Computed values

Hf(SeO3)2 in P21/c, (10-2) surface, ending in half a plane of HfSe2 over O | r2SCAN meta-GGA | position of filled surface states above the valence band edge 0.61 eV | direction-averaged surface stress (tensile positive) 0.5 N/m